Simulation summary

WS2, two-dimensional (2D) nanosheet, double layer, 180° relative rotation, S facing a hollow of the other layer by HSE → calculated band gap 2.05 eV
Mg2TeSe [P4/nmm, No. 129], 2:2 superlattice by GGA-PBE → bulk modulus 50 GPa
GaAlSbAs [Cm], 4 + 4 superlattice by GGA-PBEsol → formation energy -0.22 eV/atom
Cd4SSe2Te [Pmmm, No. 47] by GGA-PBEsol → calculated band gap 0.00 eV
Ti4Ag2LiCu [P4mm, No. 99], 2:2 superlattice by GGA-PBE → calculated band gap 0.00 eV
Zn2STe [P-4m2] by LAK → mean electron effective mass 0.21 m_e
In3AlAs2P2 [Cm, No. 8], 2:2 superlattice by revPBE → hole mass (harmonic mean over directions) 0.084 m_e
YScAlN3 [P2/c, No. 13], 2:2 superlattice by GGA-PBEsol (remark: doubtful: the gap is so narrow that the bands may be inverted) → hole mass (harmonic mean over directions) 0.396 m_e
Ta2ZrNbSi3Ge [Pm, No. 6], 1:1 superlattice by MACE-MPA-0 (machine-learned potential) → volume 16.8 Å³/atom
Ir2Cu3Ni3 [P2/m, No. 10], 3:3 superlattice by GGA-PBE → density 12.51 g/cm³, mean distance to the nearest neighbour 2.533 Å, lattice constant a 4.547 Å, lattice constant b 7.922 Å, lattice constant c 8.448 Å, β of the conventional cell 100.5 °
1T-CoTe2 by GGA-PBEsol → density 8.081 g/cm³, mean distance to the nearest neighbour 2.519 Å, lattice constant a 3.731 Å, lattice constant c 5.356 Å, mean distance from Co to its 6 nearest neighbours 2.519 Å; vs experimental value: a = 3.784, c = 5.403 Å (CdI2 type, quenched); CoTe2 (marcasite, Pnnm): density 8 g/cm³ (from X-ray cell)
Y2Ir2MgAl [Pmma, No. 51], 2:2 superlattice by GGA-PBE → volume 19.2 Å³/atom
HfZrCN [C2/m, No. 12], 1:1 superlattice by PET-OMAD-S (machine-learned potential) → volume 12.0 Å³/atom
BaLaAl2Si2 [P6mm, No. 183], 1:1 superlattice by AM05 → density of states within about 0.4 eV of the Fermi level 0.550 states/eV per atom
MgZnSe2 [Pmc21, No. 26], 1:1 superlattice by GGA-PBEsol → density 4.235 g/cm³, mean distance to the nearest neighbour 2.474 Å, lattice constant a 4.081 Å, lattice constant b 7.120 Å, lattice constant c 6.683 Å, mean distance from Zn to its 4 nearest neighbours 2.455 Å
MgZnPI [Pc], 2 + 2 superlattice by WC → mean electron effective mass 0.18 m_e